Simulation summary

Pd [Fm-3m], Re substituting for Pd, 12.5% Re / DFT-HSE06 (remark: doubtful) / total spin moment per cell 2.034 Bohr magnetons
tetragonal Au4SnY [P4/mmm], (110) slab, thickness t = 10.3 Å / DFT-HSE06 / E_vac − EF 4.1 eV
Cs5H4Br [C2/m] / r2SCAN+D3(BJ) / ΔEf -0.7 eV per atom
monoclinic HOSeY [P21/m], (110) slab, thickness t = 12.5 Å / HISS / calculated bandgap energy 3.0 eV
trigonal Ag2Al4CuIr [P3m1] / HSE03 / electronic DOS in a window of about ±0.4 eV centered on the Fermi energy 0.221 states/eV per atom
monoclinic GaNi3Pt4 [C2/m] / DFT-r2SCAN / electronic DOS in a window of about ±0.4 eV centered on the Fermi energy 0.842 states/eV per atom / spin polarization near EF -56.96 % / maximum local spin moment 0.918 Bohr magnetons
rhombohedral AuBa6Pd2Rh [R3], Zn incorporated on the Rh sublattice, substituted fraction x = 1/4 / DFT-PBEsol / substitution energy 0.3 eV
TiIn3 [I4/mmm] / DFT-PBEsol / C13 47.22 GPa / C33 143.9 GPa / C44 45.57 GPa / Voigt-Reuss-Hill Poisson ratio ν_VRH 0.264 / longitudinal sound velocity vl (polycrystalline) 4.312 km s⁻¹ / polycrystalline transverse sound velocity 2.443 km s⁻¹
Sr2OsH6 [Fm-3m], (110) surface, 8.0 Å film / AM05 (remark: doubtful: it includes the strain energy of another functional's geometry) / specific surface energy 0.8 J m⁻²
orthorhombic BiCs4Cu2Sb [Amm2] / r2SCAN+rVV10 / calculated widest band gap in the vicinity of the Fermi level 1.394 eV / calculated E_LUMO − E_HOMO 1.394 eV
tetragonal PdPt2Y [P4/mmm], neutral vacancy on the Y sublattice, periodic cell with 32 atoms / r2SCAN+SOC / electronic DOS in a window of about ±0.4 eV centered on the Fermi energy 0.787 states/eV per atom
orthorhombic Ag3BiTe4 [Pmn21], (010) slab, thickness t = 15.5 Å / DFT-HSE06 / calculated bandgap energy 0.0 eV
triclinic iron pyroborate [P-1] / WC / electronic DOS in a window of about ±0.4 eV centered on the Fermi energy 0.206 states/eV per atom / spin polarization near EF -99.72 % / maximum local spin moment 3.497 Bohr magnetons
trigonal MoNb2Ta2W7 [P3m1], neutral vacancy on the Nb sublattice (14-fold site), 36-atom cell, chemical potentials of the pure elements / PET-OMat-S (machine-learned potential) / formation enthalpy 4.2 eV
trigonal Hf4Se6Te4Zr [P3m1], neutral native Se interstitial, 45-atom cell, chemical potentials of the pure elements / r2SCAN+D3(BJ) / formation enthalpy 1.5 eV
monoclinic ordered Ge0.5Sn0.5O2 [P21/c] / DFT-r2SCAN / mean separation ⟨d⟩ between tin and its 6 closest neighbors 2.051 Å